Calculated properties

rhombohedral molybdenum diboride, neutral nitrogen interstitial defect (N_i), 24-atom cell
functional: r2SCAN meta-GGA
max. displacement of host atoms: 0.358 angstrom

Cd7S5Se2 (R3m), neutral cadmium self-interstitial (Cd_i), 42-atom cell
functional: GGA-PBE
max. displacement of host atoms: 0.419 angstrom

Y2GaInN4 (R-3m), neutral yttrium self-interstitial (Y_i), 32-atom cell
functional: r2SCAN meta-GGA
max. displacement of host atoms: 4.651 angstrom

Zr3GeO8 (Cmmm), neutral hydrogen interstitial defect (H_i), 24-atom cell
functional: GGA-PBEsol
max. displacement of host atoms: 0.288 angstrom

tetragonal barium titanate (P4mm), neutral oxygen self-interstitial (O_i), 30-atom cell
functional: GGA-PBEsol
max. displacement of host atoms: 0.744 angstrom

Sr3AsCl3 (Pm-3m), neutral chlorine self-interstitial (Cl_i), 28-atom cell
functional: GGA-PBEsol
max. displacement of host atoms: 0.780 angstrom

monoclinic hafnium oxide (P21/c), neutral fluorine interstitial defect (F_i), 24-atom cell
functional: GGA-PBE
max. displacement of host atoms: 0.719 angstrom

In3P2As (P-3m1), neutral phosphorus self-interstitial (P_i), 24-atom cell
functional: GGA-PBEsol
max. displacement of host atoms: 0.636 angstrom

GaAlNP (R3m), neutral Al vacancy, 28-atom cell
functional: GGA-PBE
max. displacement of host atoms: 0.778 angstrom

chalcopyrite beryllium silicon nitride, neutral hydrogen interstitial defect (H_i), 32-atom cell
functional: r2SCAN meta-GGA
max. displacement of host atoms: 0.622 angstrom

double perovskite barium magnesium tungstate (Fm-3m), neutral hydrogen interstitial defect (H_i), 30-atom cell
functional: GGA-PBE
max. displacement of host atoms: 0.170 angstrom

YNbO4 (P21), neutral Cu interstitial, 24-atom cell
functional: GGA-PBE
max. displacement of host atoms: 0.315 angstrom